Computed values

CaSnN2 (I41/amd) by r2SCAN+rVV10 -> G 97 GPa, modulus of elasticity in tension 237 GPa
HfTa2Te2 (I4mm) by r2SCAN+rVV10 -> G 37 GPa, modulus of elasticity in tension 92 GPa
CeVO3 (Pnma) by r2SCAN+U -> G 86 GPa, modulus of elasticity in tension 223 GPa
Cu2SiO3 (Pmmn) by r2SCAN+U+rVV10 -> G 45 GPa, modulus of elasticity in tension 122 GPa
Sc6AsSe5 (C2/m) by r²SCAN -> G 48 GPa, modulus of elasticity in tension 121 GPa
MgHgAu4O8 (P2/c) by r²SCAN -> G 43 GPa, modulus of elasticity in tension 114 GPa
In2GeTe (I-42d) by r2SCAN+rVV10 -> G 21 GPa, modulus of elasticity in tension 54 GPa
Fe4AlSi3 (R-3m) by r²SCAN -> G 162 GPa, modulus of elasticity in tension 403 GPa
GaAlSi2As2 (P63mc) by r2SCAN+rVV10 -> G 51 GPa, modulus of elasticity in tension 127 GPa
copper(II) molybdate (P-1) by r2SCAN+U -> G 34 GPa, modulus of elasticity in tension 91 GPa
MnIrSn (Cmcm) by r²SCAN -> G 60 GPa, modulus of elasticity in tension 157 GPa
Y2Re3Ru (P63/mmc) by r²SCAN -> G 52 GPa, modulus of elasticity in tension 144 GPa
AlNOF4 (P21) by r2SCAN+rVV10 -> G 30 GPa, modulus of elasticity in tension 74 GPa
RhAlSi6 (R-3) by r²SCAN -> G 96 GPa, modulus of elasticity in tension 231 GPa
RbTeO3 (C2/c) by r²SCAN -> G 41 GPa, modulus of elasticity in tension 100 GPa
ZnAl2Te4 (I-4) by r²SCAN -> G 22 GPa, modulus of elasticity in tension 54 GPa
MgHf2N3 (P63/mmc) by r²SCAN -> G 138 GPa, modulus of elasticity in tension 341 GPa
C22H3 (P-1) by r2SCAN+rVV10 -> G 103 GPa, modulus of elasticity in tension 247 GPa
LiLa3Y3Al3Se14 (P3) by r2SCAN+rVV10 -> G 28 GPa, modulus of elasticity in tension 72 GPa
sodium bismuth tungstate (I-4) by r2SCAN+rVV10 -> G 32 GPa, modulus of elasticity in tension 86 GPa
K2Ba3Ta2W2O15 (P-3m1) by r²SCAN -> G 48 GPa, modulus of elasticity in tension 121 GPa
Ag2Sc3AsTe4 (R-3m) by r²SCAN -> G 26 GPa, modulus of elasticity in tension 68 GPa
Nd4PdGa6Al6 (Im-3m) by r²SCAN -> G 62 GPa, modulus of elasticity in tension 148 GPa
PbBiFeHfO6 (R3) by r2SCAN+U -> G 54 GPa, modulus of elasticity in tension 140 GPa
RbCrTiV2O8 (P-1) by r2SCAN+U -> G 65 GPa, modulus of elasticity in tension 170 GPa
Sc2SnS5 (Imm2) by r²SCAN -> G 30.8 GPa, modulus of elasticity in tension 76.8 GPa
Hg2In4O2SeS4Cl2 (Pm) by r2SCAN+rVV10 -> G 15 GPa, modulus of elasticity in tension 41 GPa
V2SiO4 (Pnma) by r2SCAN+U -> G 69 GPa, modulus of elasticity in tension 178 GPa
CdIn2SnN4 (Pmn21) by r2SCAN+rVV10 -> G 52 GPa, modulus of elasticity in tension 140 GPa
vanadium dioxide (I4/m) by r²SCAN -> G 43 GPa, modulus of elasticity in tension 113 GPa
Mo3FeNi2C (Fd-3m) by r²SCAN -> G 115 GPa, modulus of elasticity in tension 298 GPa
ZrTa2O7 (C2) by r²SCAN -> G 57 GPa, modulus of elasticity in tension 157 GPa